Relaxed structures from a DFT study of B on C's site next to Cl on C's site in SiC (P63mc)

They can include metastable forms and reference structures, such as a clean host or a free molecule. Learned potentials proposed many of the starting structures, and made any amorphous part.

A periodic cell (BC198ClSi200), relaxed in HSE06:
400
Lattice="15.3638 0 0 -7.6819 13.3055 0 0 0 20.1123" pbc="T T T"
Si 6.146 0 -0.001
Si 9.219 0.001 -0.001
Si 7.683 2.662 -0.002
Si 6.147 5.324 -0.001
Si 9.218 5.324 -0.002
Si -4.61 7.984 -0.002
Si 4.61 7.985 -0.001
Si 7.682 7.984 0
Si -6.146 10.644 -0.001
Si -3.073 10.644 -0.001
Si 0.001 10.645 -0.002
Si 3.074 10.645 -0.001
Si 6.146 10.644 -0.001
C 6.146 0.001 1.883
C 9.219 0.001 1.883
C -1.536 2.661 1.875
C 1.542 2.662 1.873
C 4.613 2.662 1.879
C 7.683 2.662 1.883
C 10.751 2.663 1.875
C 0.003 5.327 1.872
C 3.076 5.324 1.88
C 6.147 5.324 1.884
C 9.218 5.324 1.884
C 12.287 5.326 1.873
C -4.61 7.984 1.884
C -1.538 7.985 1.879
C 1.539 7.986 1.879
C 4.611 7.984 1.885
C 7.682 7.984 1.886
C -6.145 10.643 1.885
C -3.073 10.645 1.884
C 0.001 10.646 1.883
C 3.074 10.645 1.884
C 6.146 10.644 1.885
C -4.608 13.303 1.881
C 4.61 13.301 1.876
C 7.683 13.3 1.875
Si 0.005 1.768 2.492
Si 3.079 1.772 2.498
Si 6.148 1.774 2.51
Si 9.219 1.775 2.511
Si 12.284 1.77 2.497
Si -1.539 4.443 2.491
Si 1.538 4.437 2.496
Si 4.612 4.436 2.508
Si 7.683 4.436 2.513
Si 10.755 4.435 2.509
Si -3.073 7.097 2.51
Si 0.001 7.103 2.499
Si 3.074 7.098 2.51
Si 6.146 7.097 2.514
Si 9.219 7.097 2.514
Si -4.609 9.757 2.513
Si -1.536 9.758 2.51
Si 1.538 9.759 2.51
Si 4.61 9.758 2.514
Si 7.682 9.757 2.514
Si -6.145 12.417 2.51
Si -3.071 12.417 2.511
Si 0.002 12.42 2.51
Si 3.073 12.418 2.512
Si 6.146 12.419 2.511
C 0.014 1.764 4.37
C 3.089 1.767 4.39
C 6.149 1.773 4.401
C 9.217 1.774 4.402
C 12.275 1.764 4.374
C 1.539 4.436 4.39
C 4.613 4.434 4.4
C 7.683 4.436 4.404
C 10.754 4.434 4.4
C -1.537 4.452 4.368
C -3.073 7.099 4.401
C 0.003 7.113 4.389
C 3.073 7.097 4.403
C 6.146 7.097 4.407
C 9.219 7.097 4.406
C -4.608 9.758 4.404
C -1.536 9.76 4.401
C 1.537 9.761 4.4
C 4.609 9.758 4.406
C 7.682 9.757 4.406
C -6.143 12.416 4.404
C -3.07 12.417 4.403
C 0.001 12.421 4.4
C 3.072 12.416 4.403
C 6.146 12.419 4.405
Si 0.001 -0.001 5.023
Si 6.149 -0.001 5.023
Si 9.219 0.001 5.024
Si 12.288 0 5.026
Si 1.554 2.648 4.973
Si 4.618 2.661 5.019
Si 7.684 2.661 5.024
Si 10.754 2.659 5.025
Si 13.819 2.657 4.971
Si -3.074 5.323 5.02
Si -0.003 5.345 4.977
Si 3.078 5.323 5.016
Si 6.148 5.323 5.025
Si 9.22 5.322 5.026
Si -4.608 7.985 5.028
Si -1.539 7.989 5.023
Si 1.539 7.991 5.024
Si 4.609 7.985 5.029
Si 7.683 7.983 5.028
Si -6.144 10.641 5.026
Si -3.071 10.643 5.025
Si 0.001 10.649 5.02
Si 3.071 10.644 5.026
Si 6.146 10.644 5.028
Si -4.605 13.299 5.02
C 6.147 0 6.91
C 9.216 -0.001 6.912
B 13.8 2.643 6.906
C 1.584 2.656 6.885
C 4.619 2.658 6.909
C 7.673 2.66 6.91
C 10.721 2.661 6.914
C 3.081 5.322 6.905
C 6.146 5.322 6.912
C 9.214 5.324 6.914
C 12.269 5.347 6.906
C 0.022 5.364 6.884
C -4.611 7.991 6.915
C -1.533 7.986 6.908
C 1.539 7.991 6.907
C 4.607 7.983 6.915
C 7.682 7.983 6.914
C -6.14 10.635 6.913
C -3.069 10.644 6.911
C 3.066 10.635 6.911
C 6.145 10.638 6.915
C 0 10.651 6.901
C -4.604 13.303 6.91
C 4.592 13.274 6.915
C 7.697 13.274 6.918
Si 0.018 3.561 7.182
Si 13.823 0.84 7.536
Si 1.537 0.874 7.523
Si 4.616 0.883 7.537
Si 7.682 0.887 7.54
Si 10.753 0.886 7.538
Si 6.15 3.549 7.538
Si 9.204 3.547 7.537
Si 3.098 3.552 7.523
Si 12.251 3.57 7.535
Si -1.551 6.21 7.533
Si 1.556 6.226 7.533
Si 4.614 6.212 7.542
Si 7.682 6.21 7.541
Si 10.748 6.222 7.541
Si 0 8.883 7.538
Si 6.144 8.866 7.543
Si 9.22 8.867 7.543
Si -4.605 11.523 7.538
Si -1.534 11.531 7.54
Si 1.535 11.531 7.54
Si 4.598 11.515 7.539
Si 7.689 11.513 7.541
Si -3.07 8.871 7.552
Si 3.069 8.872 7.553
C 1.546 0.853 9.431
C 4.614 0.884 9.434
C 7.681 0.889 9.435
C 10.75 0.884 9.439
C 3.101 3.545 9.431
C 6.154 3.552 9.432
C 9.202 3.552 9.434
C -1.592 6.218 9.408
C 1.593 6.224 9.407
C 4.612 6.206 9.434
C 7.68 6.209 9.434
C 10.748 6.21 9.436
C -3.07 8.879 9.441
C -0.001 8.912 9.415
C 3.068 8.877 9.442
C 6.144 8.865 9.435
C 9.218 8.866 9.436
C -4.606 11.518 9.432
C -1.539 11.538 9.433
C 1.538 11.537 9.434
C 4.603 11.512 9.434
C 7.683 11.521 9.436
C 13.812 0.828 9.454
Cl 0.022 3.568 9.482
C 12.243 3.555 9.455
Si 4.65 2.652 10.063
Si 7.68 2.66 10.059
Si 10.708 2.655 10.07
Si 3.079 5.335 10.064
Si 6.148 5.328 10.058
Si 9.215 5.328 10.058
Si 12.279 5.334 10.07
Si -4.601 7.987 10.058
Si -1.503 7.995 10.088
Si 1.501 7.997 10.09
Si 4.599 7.987 10.057
Si 7.681 7.981 10.056
Si -3.068 10.637 10.057
Si 3.066 10.636 10.059
Si 6.142 10.633 10.057
Si 9.221 10.633 10.058
Si 0 10.657 10.054
Si -4.58 13.267 10.061
Si -1.53 13.3 10.059
Si 1.532 13.302 10.059
Si 4.577 13.26 10.069
Si 7.679 13.277 10.075
Si 1.824 2.488 10.177
Si 13.534 2.484 10.158
Si 0 6.011 10.314
C 6.147 0.002 11.945
C 9.215 0.001 11.947
C 4.617 2.66 11.948
C 7.68 2.661 11.945
C 3.071 5.323 11.945
C 6.146 5.321 11.943
C 9.217 5.321 11.944
C 4.614 7.982 11.943
C 7.681 7.982 11.942
C 10.749 7.983 11.944
C -6.144 10.642 11.944
C -0.001 10.647 11.946
C 6.144 10.641 11.943
C -3.076 10.653 11.944
C 3.074 10.652 11.946
C -4.604 13.3 11.946
C 1.557 2.644 11.971
C 13.809 2.645 11.96
C 10.741 2.658 11.954
C -3.073 5.327 11.951
C 0 5.292 12.011
C -1.573 8.015 11.973
C 1.572 8.014 11.974
C 4.599 13.297 11.953
C 7.685 13.297 11.951
Si -0.001 7.133 12.527
Si -0.002 1.759 12.58
Si 3.106 1.753 12.603
Si 6.153 1.772 12.579
Si 9.209 1.771 12.581
Si 12.258 1.754 12.599
Si -1.541 4.438 12.583
Si 1.539 4.439 12.586
Si 4.612 4.438 12.575
Si 7.682 4.436 12.574
Si 10.751 4.438 12.577
Si -3.078 7.111 12.584
Si 3.077 7.111 12.582
Si 6.146 7.098 12.57
Si 9.217 7.098 12.57
Si -4.604 9.755 12.572
Si -1.546 9.768 12.584
Si 1.544 9.768 12.585
Si 4.603 9.755 12.572
Si 7.682 9.754 12.572
Si -6.14 12.408 12.579
Si -3.066 12.414 12.576
Si -0.001 12.416 12.575
Si 3.064 12.413 12.58
Si 6.14 12.408 12.578
C -0.001 1.775 14.462
C 3.078 1.77 14.478
C 6.146 1.774 14.467
C 9.215 1.773 14.47
C 12.286 1.771 14.476
C -1.542 4.433 14.468
C 1.541 4.433 14.469
C 4.61 4.434 14.465
C 7.681 4.435 14.464
C 10.752 4.435 14.466
C -3.075 7.096 14.473
C -0.001 7.111 14.457
C 3.074 7.095 14.471
C 6.146 7.097 14.463
C 9.218 7.097 14.463
C -4.608 9.758 14.465
C -1.536 9.767 14.474
C 1.535 9.767 14.474
C 4.607 9.757 14.464
C 7.682 9.757 14.463
C -6.144 12.418 14.467
C -3.072 12.42 14.467
C -0.001 12.422 14.467
C 3.07 12.419 14.47
C 6.144 12.418 14.466
Si 6.147 0 15.088
Si 9.216 0 15.09
Si -1.539 2.664 15.089
Si 1.537 2.664 15.089
Si 4.615 2.663 15.092
Si 7.681 2.663 15.088
Si 10.748 2.663 15.091
Si -0.001 5.337 15.073
Si 3.075 5.324 15.089
Si 6.146 5.324 15.085
Si 9.217 5.324 15.085
Si 12.288 5.324 15.089
Si -4.609 7.983 15.087
Si -1.531 7.987 15.083
Si 1.53 7.986 15.082
Si 4.608 7.983 15.086
Si 7.682 7.983 15.084
Si -6.144 10.641 15.086
Si -3.072 10.645 15.089
Si -0.001 10.649 15.092
Si 3.071 10.644 15.09
Si 6.144 10.641 15.085
Si -4.606 13.3 15.093
Si 4.606 13.3 15.092
Si 7.682 13.303 15.086
C 0 0 16.969
C 3.073 -0.001 16.974
C 6.146 0.001 16.973
C 9.218 0 16.974
C 12.291 -0.001 16.973
C -1.536 2.66 16.97
C 1.537 2.66 16.97
C 4.611 2.662 16.973
C 7.681 2.662 16.972
C 10.753 2.662 16.973
C -3.074 5.323 16.972
C 0 5.325 16.964
C 3.074 5.323 16.972
C 6.146 5.323 16.97
C 9.217 5.323 16.97
C -4.611 7.985 16.971
C -1.538 7.986 16.972
C 1.538 7.986 16.971
C 4.61 7.984 16.971
C 7.682 7.984 16.97
C -6.146 10.644 16.97
C -3.074 10.646 16.973
C 0 10.647 16.976
C 3.074 10.645 16.974
C 6.146 10.644 16.97
Si 1.536 0.886 17.599
Si 4.61 0.887 17.601
Si 7.682 0.888 17.601
Si 10.754 0.887 17.6
Si 13.827 0.887 17.598
Si 12.29 3.55 17.598
Si 0 3.552 17.594
Si 3.074 3.55 17.598
Si 6.147 3.55 17.6
Si 9.217 3.55 17.599
Si -1.536 6.212 17.595
Si 1.536 6.212 17.594
Si 4.61 6.211 17.599
Si 7.682 6.211 17.599
Si 10.754 6.211 17.598
Si -3.073 8.871 17.599
Si 0 8.871 17.598
Si 3.073 8.871 17.599
Si 6.146 8.87 17.6
Si 9.218 8.87 17.6
Si -4.609 11.53 17.601
Si -1.537 11.532 17.602
Si 1.537 11.531 17.602
Si 4.61 11.529 17.6
Si 7.682 11.53 17.597
C 1.537 0.886 19.487
C 4.609 0.887 19.49
C 7.682 0.888 19.491
C 10.755 0.887 19.489
C 13.828 0.886 19.486
C 0.001 3.549 19.484
C 3.075 3.549 19.487
C 6.147 3.55 19.49
C 12.291 3.549 19.486
C 9.217 3.55 19.488
C -1.537 6.211 19.486
C 1.538 6.211 19.485
C 4.611 6.211 19.49
C 7.682 6.211 19.49
C 10.752 6.211 19.487
C -3.074 8.871 19.49
C 0.001 8.872 19.49
C 3.075 8.871 19.49
C 6.147 8.871 19.491
C 9.218 8.871 19.491
C -4.61 11.531 19.491
C -1.537 11.532 19.492
C 1.538 11.532 19.492
C 4.611 11.53 19.489
C 7.682 11.529 19.487
Si 3.073 -0.001 20.108
Si -1.536 2.661 20.105
Si 1.538 2.662 20.102
Si 4.611 2.662 20.107
Si 10.753 2.663 20.106
Si -3.075 5.325 20.104
Si 0.002 5.325 20.101
Si 3.074 5.324 20.106
Si -1.537 7.985 20.107
Si 1.538 7.985 20.107
Si 4.61 13.303 20.107
Si 7.682 13.302 20.105

A periodic cell (BC198ClSi200, charge +2), relaxed in DD-r2SCAN (15.1% exact exchange):
400
Lattice="15.3472 0 0 -7.6736 13.291 0 0 0 20.0951" pbc="T T T"
Si 9.21 0.001 0.006
Si 12.277 0.011 0.007
Si 15.343 0 0.005
Si 1.498 2.61 0.01
Si 4.595 2.64 0.024
Si 7.707 2.616 0.011
Si 10.751 2.653 0.007
Si 13.803 2.654 0.007
Si -0.06 5.31 0.01
Si 9.264 5.307 0.01
Si 12.275 5.314 0.005
Si -4.599 7.979 0.005
Si -1.542 7.978 0.005
Si 1.513 7.977 0.024
Si 7.691 7.986 0.022
Si -6.133 10.636 0.005
Si -3.071 10.633 0.003
Si -0.009 10.635 0.006
Si 3.049 10.684 0.011
Si 6.158 10.687 0.01
Si -4.605 13.284 0.005
Si -1.538 13.283 0.006
Si 2.725 5.118 0.126
Si 6.455 5.134 0.142
Si 4.604 8.341 0.142
C 9.208 0 1.886
C 12.277 0.003 1.888
C 1.515 2.629 1.888
C 4.622 2.626 1.89
C 7.682 2.652 1.89
C 10.744 2.657 1.888
C 13.808 2.656 1.888
C -0.036 5.315 1.888
B 3.081 5.324 1.92
C 6.184 5.308 1.917
C 9.223 5.315 1.889
C 12.27 5.317 1.885
C -4.604 7.976 1.885
C -1.539 7.977 1.885
C 1.515 8.008 1.89
C 4.618 8.019 1.917
C 7.679 7.979 1.889
C -6.138 10.634 1.885
C -3.071 10.633 1.884
C -0.006 10.642 1.885
C 3.067 10.644 1.89
C 6.144 10.648 1.889
C -4.605 13.287 1.885
C -1.531 13.282 1.885
C 7.669 13.285 1.885
Si -0.01 1.76 2.523
Si 3.065 1.766 2.522
Si 6.146 1.751 2.524
Si 9.218 1.766 2.525
Si 12.278 1.773 2.522
Si -1.551 4.429 2.523
Si 1.49 4.405 2.546
Si 4.628 4.387 2.541
Si 10.754 4.427 2.525
Si -3.069 7.089 2.519
Si -0.009 7.089 2.522
Si 3.043 7.132 2.541
Si 6.158 7.101 2.533
Si 9.221 7.09 2.524
Si -4.602 9.749 2.518
Si -1.538 9.749 2.518
Si 1.52 9.764 2.523
Si 7.68 9.758 2.524
Si -6.139 12.406 2.519
Si -3.07 12.402 2.518
Si -0.002 12.405 2.52
Si 3.068 12.418 2.525
Si 6.141 12.418 2.525
Si 7.722 4.41 2.558
Si 4.61 9.8 2.558
C -0.003 1.769 4.408
C 3.07 1.774 4.408
C 6.143 1.768 4.408
C 9.211 1.771 4.408
C 12.277 1.773 4.407
C -1.539 4.43 4.408
C 1.518 4.422 4.432
C 4.624 4.42 4.427
C 7.684 4.428 4.423
C 10.745 4.43 4.409
C -3.07 7.089 4.405
C 0.001 7.089 4.408
C 3.07 7.112 4.427
C 6.137 7.088 4.408
C 9.209 7.089 4.407
C -4.604 9.747 4.404
C -1.535 9.748 4.405
C 7.673 9.748 4.407
C 1.533 9.753 4.408
C 4.606 9.758 4.423
C -6.139 12.406 4.405
C -3.07 12.405 4.405
C 0 12.406 4.406
C 3.069 12.409 4.408
C 6.139 12.408 4.409
Si 0.001 0.001 5.032
Si 3.07 0.001 5.029
Si 9.207 0 5.032
Si 12.278 0.003 5.033
Si -1.535 2.659 5.031
Si 1.53 2.654 5.037
Si 4.608 2.653 5.038
Si 7.676 2.65 5.037
Si 10.745 2.658 5.033
Si -3.068 5.318 5.032
Si -0.006 5.316 5.037
Si 3.07 5.318 5.016
Si 6.142 5.312 5.041
Si 9.218 5.318 5.039
Si -4.601 7.977 5.03
Si -1.534 7.976 5.029
Si 1.532 7.982 5.038
Si 4.602 7.981 5.041
Si 7.676 7.977 5.032
Si -6.136 10.635 5.03
Si -3.069 10.634 5.028
Si -0.003 10.635 5.031
Si 3.063 10.64 5.037
Si 6.145 10.641 5.039
Si -1.535 13.288 5.031
C 0 0 6.912
C 3.069 -0.001 6.91
C 6.138 -0.001 6.911
C 9.208 0.001 6.912
C 12.278 0.001 6.912
C -1.535 2.659 6.912
C 1.534 2.655 6.916
C 4.605 2.654 6.916
C 7.674 2.657 6.914
C 10.743 2.659 6.912
C -3.07 5.318 6.912
C -0.004 5.319 6.916
C 3.07 5.318 6.905
C 6.143 5.319 6.917
C 9.211 5.318 6.915
C -4.604 7.976 6.91
C -1.536 7.976 6.91
C 1.531 7.978 6.916
C 4.608 7.978 6.917
C 7.675 7.976 6.911
C -6.138 10.634 6.91
C -3.07 10.633 6.91
C -0.002 10.634 6.911
C 3.068 10.635 6.914
C 6.141 10.635 6.915
Si 1.535 0.885 7.541
Si 4.603 0.884 7.541
Si 7.673 0.884 7.541
Si 10.743 0.887 7.54
Si 13.813 0.887 7.54
Si -0.001 3.545 7.54
Si 3.069 3.545 7.536
Si 6.139 3.543 7.54
Si 9.21 3.544 7.541
Si 12.278 3.545 7.54
Si -1.536 6.205 7.541
Si 1.534 6.203 7.536
Si 4.603 6.203 7.537
Si 7.676 6.204 7.542
Si 10.745 6.205 7.541
Si -3.069 8.862 7.539
Si -0.003 8.862 7.541
Si 3.068 8.862 7.54
Si 6.141 8.863 7.542
Si 9.21 8.863 7.538
Si -4.604 11.519 7.539
Si -1.536 11.519 7.54
Si 1.532 11.52 7.541
Si 4.604 11.521 7.541
Si 7.676 11.521 7.541
C 1.535 0.884 9.429
C 4.604 0.884 9.429
C 7.673 0.885 9.428
C 10.742 0.886 9.429
C 13.812 0.886 9.428
C -0.001 3.544 9.428
C 3.069 3.544 9.426
C 6.139 3.544 9.428
C 9.208 3.545 9.429
C 12.277 3.545 9.428
C -1.537 6.205 9.429
C 1.534 6.203 9.426
C 4.604 6.203 9.427
C 7.675 6.204 9.429
C 10.744 6.204 9.428
C -3.07 8.862 9.428
C -0.003 8.862 9.429
C 3.068 8.862 9.428
C 6.141 8.862 9.429
C 9.209 8.862 9.427
C -4.604 11.519 9.428
C -1.536 11.519 9.429
C 1.533 11.52 9.428
C 4.604 11.52 9.429
C 7.675 11.52 9.428
Si 0 0 10.046
Si 3.069 -0.001 10.047
Si 6.138 -0.001 10.047
Si 9.207 0 10.047
Si 12.277 0.001 10.046
Si -1.536 2.658 10.046
Si 1.534 2.657 10.042
Si 4.603 2.656 10.042
Si 7.674 2.657 10.043
Si 10.743 2.658 10.046
Si -3.07 5.317 10.046
Si -0.002 5.317 10.042
Si 3.068 5.316 10.039
Si 6.14 5.317 10.04
Si 9.21 5.318 10.044
Si -4.604 7.976 10.046
Si -1.537 7.976 10.047
Si 1.532 7.976 10.042
Si 4.604 7.976 10.04
Si 7.676 7.977 10.044
Si -6.138 10.634 10.046
Si -3.07 10.633 10.047
Si -0.002 10.634 10.047
Si 3.067 10.635 10.043
Si 6.14 10.635 10.044
C -0.001 0 11.931
C 3.069 -0.001 11.932
C 6.138 -0.001 11.932
C 9.207 0 11.932
C 12.277 0.001 11.932
C 1.533 2.656 11.928
C 4.603 2.655 11.928
C 7.674 2.656 11.929
C 10.742 2.658 11.932
C 13.811 2.658 11.93
C -3.071 5.317 11.931
C -0.004 5.318 11.928
C 3.067 5.316 11.926
C 6.14 5.316 11.927
C 9.21 5.318 11.929
C -4.605 7.975 11.932
C -1.537 7.976 11.932
C 1.531 7.977 11.928
C 4.604 7.977 11.927
C 7.676 7.977 11.929
C -6.139 10.633 11.932
C -3.07 10.633 11.932
C -0.002 10.634 11.932
C 3.066 10.635 11.929
C 6.14 10.635 11.929
Si 1.527 4.427 12.54
Si 4.603 4.426 12.537
Si 7.68 4.426 12.541
Si 3.065 7.091 12.537
Si 6.142 7.091 12.538
Si 4.603 9.756 12.541
Si -0.003 1.771 12.553
Si 3.068 1.77 12.552
Si 6.139 1.77 12.552
Si 9.209 1.771 12.555
Si 12.277 1.772 12.556
Si -1.538 4.429 12.553
Si 10.744 4.43 12.554
Si -3.07 7.089 12.556
Si -0.003 7.089 12.552
Si 9.21 7.089 12.554
Si -4.604 9.747 12.557
Si -1.536 9.747 12.557
Si 1.532 9.749 12.552
Si 7.674 9.749 12.554
Si -6.14 12.405 12.557
Si -3.07 12.404 12.557
Si -0.001 12.405 12.557
Si 3.068 12.407 12.555
Si 6.138 12.407 12.554
C -0.005 1.77 14.445
C 3.068 1.772 14.448
C 6.139 1.771 14.448
C 9.209 1.771 14.448
C 12.276 1.772 14.449
C -1.54 4.428 14.445
C 1.52 4.423 14.434
C 4.603 4.427 14.435
C 7.686 4.422 14.435
C 10.743 4.429 14.448
C -3.071 7.088 14.45
C -0.002 7.088 14.448
C 3.066 7.09 14.435
C 6.14 7.09 14.437
C 9.207 7.088 14.45
C -4.605 9.747 14.45
C -1.536 9.747 14.45
C 1.534 9.748 14.448
C 7.672 9.747 14.45
C 4.603 9.763 14.435
C -6.141 12.405 14.45
C -3.071 12.405 14.45
C -0.001 12.405 14.45
C 3.068 12.407 14.448
C 6.137 12.407 14.448
Si 3.047 5.304 15.003
Si 6.159 5.303 15.002
Si 4.602 8 15.002
Si 9.207 0 15.065
Si 12.276 0.002 15.066
Si 15.345 0 15.064
Si 1.527 2.65 15.056
Si 4.604 2.651 15.057
Si 7.677 2.651 15.06
Si 10.743 2.657 15.066
Si 13.809 2.657 15.065
Si -0.012 5.315 15.056
Si 9.216 5.316 15.06
Si 12.276 5.316 15.064
Si -4.603 7.977 15.066
Si -1.538 7.976 15.065
Si 1.527 7.979 15.057
Si 7.678 7.978 15.059
Si -6.137 10.634 15.066
Si -3.071 10.633 15.067
Si -0.004 10.634 15.066
Si 3.064 10.64 15.06
Si 6.141 10.641 15.06
Si -4.605 13.288 15.066
Si -1.536 13.288 15.066
C 1.526 2.655 16.943
C -0.008 5.312 16.943
C 3.051 5.307 16.92
C 6.155 5.306 16.918
C 4.603 7.995 16.918
C 3.068 0 16.953
C 6.138 0 16.954
C 9.208 0.001 16.953
C 12.276 0.001 16.954
C 15.343 0 16.951
C 4.605 2.657 16.953
C 7.675 2.658 16.952
C 10.742 2.657 16.954
C 13.809 2.657 16.952
C 9.208 5.313 16.951
C 12.275 5.314 16.951
C -1.536 7.975 16.953
C 1.533 7.977 16.953
C 7.671 7.974 16.96
C 10.741 7.975 16.954
C -3.071 10.633 16.953
C -0.001 10.633 16.954
C 3.069 10.635 16.952
C 6.136 10.636 16.951
C 9.207 10.632 16.954
Si 4.604 6.203 17.182
Si 1.531 0.879 17.576
Si 4.603 0.877 17.582
Si 7.673 0.88 17.578
Si 10.742 0.886 17.582
Si 13.81 0.886 17.582
Si -0.008 3.54 17.577
Si 3.059 3.519 17.557
Si 6.142 3.527 17.564
Si 9.213 3.54 17.579
Si 12.276 3.543 17.582
Si -1.543 6.204 17.576
Si 1.507 6.207 17.557
Si 7.69 6.204 17.564
Si 10.748 6.204 17.577
Si -3.07 8.863 17.582
Si -0.009 8.865 17.582
Si 3.056 8.873 17.564
Si 6.148 8.875 17.564
Si 9.215 8.865 17.582
Si -4.603 11.518 17.582
Si -1.538 11.518 17.582
Si 1.528 11.523 17.578
Si 4.602 11.527 17.579
Si 7.677 11.523 17.577
C 3.049 3.504 19.442
C 1.489 6.206 19.442
Cl 4.623 6.214 19.43
C 1.529 0.868 19.467
C 4.604 0.886 19.472
C 7.674 0.874 19.47
C 10.741 0.886 19.474
C 13.811 0.885 19.474
C -0.008 3.54 19.473
C 6.149 3.523 19.471
C 9.212 3.541 19.475
C 12.276 3.544 19.474
C -1.554 6.208 19.466
C 7.701 6.203 19.47
C 10.752 6.208 19.468
C -3.071 8.863 19.472
C -0.001 8.862 19.472
C 3.055 8.881 19.471
C 6.152 8.885 19.47
C 9.206 8.86 19.474
C -4.603 11.517 19.472
C -1.538 11.518 19.472
C 1.523 11.526 19.47
C 4.603 11.525 19.475
C 7.682 11.525 19.469
